First-principles data

Hf3Cr2C4N (space group No. 160) was studied in DFT (r2SCAN) (remark: doubtful), where its volume equals 11.1 Å³/atom.
BaRu2Ge2 (space group Fddd) (at 3 GPa) was studied in DFT (r2SCAN), where its density of states within about 0.2 eV of the Fermi level equals 0.264 states/eV per atom.
CeMgPO (space group R-3m) was studied in BEEF-vdW, where its density of states within about 0.2 eV of the Fermi level equals 1.352 states/eV per atom, its spin polarisation near the Fermi level equals 99.89 % and its largest spin moment on one atom equals 0.921 μB.
Within DFT-PBEsol, β-NaC2N3 is found to have a formation energy of -0.05 eV/atom.